First-principles data

vdW-DF2 gives a neutral F interstitial in α-Sn (Fd-3m) (32-atom cell) a density of states N(E) averaged over approximately E_F ± 0.4 eV of 0.229 states/eV per atom.
GGA-PBE predicts that the (110) surface of Li3In (Fm-3m) (4.7 Å film) (remark: doubtful) has a density of states N(E) averaged over approximately E_F ± 0.2 eV of 0.447 states/eV per atom.